Calculated properties

Task: estimate the ωB97M-V//PBE0-D3(BJ) result for the gas-phase reaction Ti(NiPr2)(OMe)3 → Ti(NHiPr)(OMe)3 + propene (remark: not checked against measurements).
Answer: enthalpy of reaction at 298 K 72.0 kJ mol⁻¹, ΔG (298 K, 1 bar) 17 kJ mol⁻¹, ΔG (500 K, 1 bar) -22 kJ mol⁻¹ and ΔG (700 K, 1 bar) -61 kJ mol⁻¹

Task: estimate the harmonic transition-state theory on r2SCAN+rVV10//rev-vdW-DF2 result for the surface reaction RhH(PF3)4* → Rh(PF3)4* + H* on the Si-terminated MnP-type RhSi(011) surface (axes b < a < c) (remark: the same calculation in rev-vdW-DF2 missed its lab check on barriers).
Answer: log10(kf/s⁻¹) at 200 °C 10.5, log10(kf/s⁻¹) at 300 °C 10.8, log10(kf/s⁻¹) at 400 °C 11.1, log₁₀(k_−1/s⁻¹), reverse step, per site with θ = 1 for each reacting adsorbate, T = 300 °C 2.6 and common logarithm of the reaction probability per molecule striking the surface from the gas at 300 °C -0.3

Q: What does PBE0-D3(BJ) give for the gas-phase reaction SiH3(OMe) → SiH2(OMe) + H?
A: The Si-H bond length to the leaving ligand in the reactant is 1.489 Å, the Σ(Wiberg-Mayer bond orders) to the leaving ligand is 0.91, the relaxed stretching force constant of the bond being broken is 276 N/m, the Q_Bader(L), L = leaving ligand, reactant geometry is -0.68 e and the vertical bond dissociation energy, electronic energy only is 385 kJ mol⁻¹.

Q: What does LAK ΔSCF on r2SCAN geometries give for an In atom (neighbours O at 2.06, 2.06, 2.14, 2.15 and 2.18 Å; nearest metal Zn at 3.18 Å; 2.43 Å from the defect) at interstitial H (charge +1; as a hydroxyl; nearest metals Zn at 2.3 Å, In at 2.4 Å, In at 2.5 Å, Zn at 2.6 Å and In at 3.0 Å) in amorphous 5:1:6 indium-gallium-zinc oxide (remark: not checked against measurements; a learned potential made the glass; without the cell's charged background, about 0.2 eV higher per unit of positive charge)?
A: The In 3d core-level shift (CLS) from the mean In binding energy in the pristine film is 0.11 eV.

Task: estimate the rev-vdW-DF2 result for the band of the Si-Si stretch of SiH3 bonded to Si (mixed with the Ge-Si stretch of SiH2 bonded to Ge and Si; one mode per cell) at the reacting site after the step Si2H6(g) → Si2H5* + H* (at two bonded surface atoms (bare Ge and bare Ge)) on otherwise H-terminated Si(110) (slab model with a cell area of 1.3 nm²) (remark: the product may have lower forms).
Answer: bond length averaged over the stretching bonds 2.350 Å

Q: What does rev-vdW-DF2 with HSE06 band edges give for interstitial Cl in 4H-SiC (P63mc) (with the pure elements as reservoirs) (remark: a lower state may be missing; not checked against measurements)?
A: The formation energy with the Fermi level at midgap is 7.90 eV and the equilibrium charge state for a mid-gap Fermi level is 1 e.

Task: estimate the RPBE//rev-vdW-DF2 result for NH2N(ads) → NH2(ads) + N(ads) on the Mo(111) surface (remark: not checked against measurements).
Answer: reaction energy for separately adsorbed reactants and products -2.08 eV

Task: estimate the HISS result for an O vacancy holding one H in amorphous In-Ga-Zn oxide (In:Ga:Zn = 2:1:1) (Fermi level at the conduction band minimum, against ½O2 and ½H2) (remark: a learned potential made the glass; not checked against measurements).
Answer: site-to-site variation (standard deviation) of ΔHf for the defect with charge +1 0.44 eV

Q: What does GGA-PBEsol give for NiAl (nickel monoaluminide) (Pm-3m, #221) (sheared along [1-11] on (110), cell otherwise free to relax)?
A: The τ_true(γ = 1.4%) is 0.71 GPa, the τ_true(γ = 3.5%) is 1.73 GPa, the τ_true(γ = 7%) is 3.25 GPa, the τ_true(γ = 10.5%) is 4.54 GPa, the τ_true(γ = 14%) is 5.68 GPa and the τ_true(γ = 17.5%) is 6.62 GPa.

Q: What does scalar-relativistic r2SCAN give for an isolated pair of neutral P and Ir atoms (lowest electronic state found, the interaction energy over the bare nuclei's repulsion) (remark: not checked against measurements; lacks spin-orbit coupling, which matters here)?
A: The ratio of the interatomic potential to the unscreened nuclear Coulomb repulsion at 0.9 Å is 0.0107, the ratio of the interatomic potential to the unscreened nuclear Coulomb repulsion at 1 Å is 0.00727, the ratio of the interatomic potential to the unscreened nuclear Coulomb repulsion at 1.1 Å is 0.00486, the ratio of the interatomic potential to the unscreened nuclear Coulomb repulsion at 1.2 Å is 0.00316, the ratio of the interatomic potential to the unscreened nuclear Coulomb repulsion at 1.3 Å is 0.00194 and the ratio of the interatomic potential to the unscreened nuclear Coulomb repulsion at 1.4 Å is 0.00108.

Task: estimate the RPBE//r2SCAN+rVV10 result for the reaction O-SiMe3* + TiCl4 → O-TiCl3* + SiMe3Cl (inhibitor's displacement; following O-H* + SiMe3(NMe2) → O-SiMe3* + HNMe2; the grafted Si is bonded to one O of the surface) on hydroxyl-covered α-Al2O3(0001) surface bearing 15.3 bridging OH groups nm⁻² (1.37 nm² simulation cell) (remark: not checked against measurements; other bonds change too).
Answer: overall reaction energy, from separated reactants to separated products -0.53 eV, energy of reaction from isolated reactants to adsorbed products, before any product desorbs -0.44 eV and energy required to desorb the gaseous product -0.09 eV

Task: estimate the HISS result for an O vacancy near the interface of amorphous Al2O3 on amorphous InGaZn4O7 (0.2 Å into the amorphous InGaZn4O7 from interface 2, total charge 0, reaction: the O vacancy + H2 → 2 H on its cations) (remark: one path at one site in one model; an end point may not be fully relaxed; the path dips below its end; not checked against measurements).
Answer: backward barrier 0.75 eV and ΔE_rxn 0.07 eV

Task: estimate the RPBE on r2SCAN geometries result for an Ta atom occupying an Ti site in amorphous TiN (site-averaged) (remark: not checked against measurements; a learned potential made the glass).
Answer: substitution energy with bulk Ta and bulk Ti as reference states 0.98 eV

Task: estimate the harmonic transition-state theory on optB88-vdW//rev-vdW-DF2 result for CHNH2(ads) → CHNH(ads) + H(ads) on the Ru(10-11) surface (remark: the same calculation in rev-vdW-DF2 missed its lab check on barriers).
Answer: log10(kf/s⁻¹) at 200 °C 7.0, log10(kf/s⁻¹) at 300 °C 8.0, log10(kf/s⁻¹) at 400 °C 8.8 and log₁₀(k_−1/s⁻¹), reverse step, per site with θ = 1 for each reacting adsorbate, T = 300 °C 0.4

Q: What does PBEsol ΔSCF on r2SCAN+rVV10 geometries give for an S atom (in a molecule with no bond to the surface; bonded to H and C; accepting 2 H bonds from O) of intact adsorbed HexSH on a-SiO2 (4.1 OH/nm²) (areal coverage of 0.69 per square nanometer) (remark: its lab check passed, but had no case like this; one small patch, and a learned potential made the glass; the surface is metastable, as it has a lower form)?
A: The S 2p3/2 binding energy (referenced to the vacuum level of the adsorbate-free surface, calibrated to one measured line) is 169.16 eV.

Task: estimate the PBEsol ΔSCF on HSE06 geometries result for an O atom (bonded to 1 H at 1.03 Å and 1 Si at 1.58 Å with an angle of 126°; bonded to the added H; 1.5 Å into the amorphous SiO2 from the interface at the C face (000-1) of 4H-SiC) at interstitial H (charge -1; 0.7 Å into the amorphous SiO2 from the interface at the C face (000-1) of 4H-SiC) in a stack of nitrided SiO2 on the polar faces of 4H-SiC (remark: atoms' shifts narrowly missed their lab check; one small model of the interface; the H stays a proton, with its electrons on the stack's own atoms).
Answer: O 1s core-level shift relative to the same atom in the defect-free structure -1.69 eV, initial-state O 1s binding energy shift relative to the same atom in the defect-free structure -2.18 eV and final-state component of the O 1s CLS vs. the same atom in the defect-free cell 0.49 eV